{"compound": "Ca2Pd9Sb4", "space_group": "P-3m1", "method": "PET-MAD-S 1.6 (machine-learned potential)", "C44 [GPa]": 17.56, "VRH Poisson's ratio": 0.430}
{"compound": "FeRhNi2", "space_group": "P4/mmm", "method": "PET-OMat-S (machine-learned potential)", "C44 [GPa]": 127.6, "VRH Poisson's ratio": 0.280}
{"compound": "Ni2AuInSb", "space_group": "P3m1", "method": "MACE-MPA-0 (machine-learned potential)", "C44 [GPa]": 37.46, "VRH Poisson's ratio": 0.337, "speed of sound (longitudinal, polycrystalline) [km s⁻¹]": 3.877, "isotropic aggregate V_S [km s⁻¹]": 1.923, "θ_D from elastic constants [K]": 247.6}
{"compound": "LaFe2Si", "space_group": "R-3m", "method": "PET-OMat-S (machine-learned potential)", "C44 [GPa]": 19.48, "VRH Poisson's ratio": 0.314, "speed of sound (longitudinal, polycrystalline) [km s⁻¹]": 4.803, "isotropic aggregate V_S [km s⁻¹]": 2.499, "θ_D from elastic constants [K]": 315.0}
{"compound": "V8Sn", "space_group": "I4/mmm", "method": "PET-OMat-S (machine-learned potential)", "C44 [GPa]": 48.05, "VRH Poisson's ratio": 0.362, "speed of sound (longitudinal, polycrystalline) [km s⁻¹]": 5.729, "isotropic aggregate V_S [km s⁻¹]": 2.666, "θ_D from elastic constants [K]": 367.3}
{"compound": "Ti3TaSn2", "space_group": "P-3m1", "method": "SevenNet-l3i5 (machine-learned potential)", "C44 [GPa]": 17.54, "VRH Poisson's ratio": 0.401, "speed of sound (longitudinal, polycrystalline) [km s⁻¹]": 4.194, "isotropic aggregate V_S [km s⁻¹]": 1.706, "θ_D from elastic constants [K]": 217.4}
{"compound": "HfTiAuCu", "space_group": "P4mm", "method": "MACE-MPA-0 (machine-learned potential)", "C44 [GPa]": 87.81, "VRH Poisson's ratio": 0.308}
{"compound": "ordered Hf0.5Ti0.5N", "space_group": "P63/mmc", "method": "PET-OMAD-S (machine-learned potential)", "C44 [GPa]": 155.4, "VRH Poisson's ratio": 0.240, "speed of sound (longitudinal, polycrystalline) [km s⁻¹]": 6.683, "isotropic aggregate V_S [km s⁻¹]": 3.909, "θ_D from elastic constants [K]": 590.6}
{"compound": "BaSrAg2Zn2", "space_group": "P-3m1", "method": "PET-OMAD-S (machine-learned potential)", "C44 [GPa]": 16.19, "VRH Poisson's ratio": 0.304, "speed of sound (longitudinal, polycrystalline) [km s⁻¹]": 3.197, "isotropic aggregate V_S [km s⁻¹]": 1.698, "θ_D from elastic constants [K]": 189.8}
{"compound": "VNi", "space_group": "P4/nmm", "method": "MEAM (force field)", "C44 [GPa]": 105.9, "VRH Poisson's ratio": 0.331}
{"compound": "La3Y2LuO9", "space_group": "P3m1", "method": "MACE-MPA-0+D3(BJ) (machine-learned potential)", "C44 [GPa]": 22.05, "VRH Poisson's ratio": 0.357}
{"compound": "BiSbSeTe2", "space_group": "R3m", "method": "PET-OMat-S+D3(BJ) (machine-learned potential)", "C44 [GPa]": 26.69, "VRH Poisson's ratio": 0.279}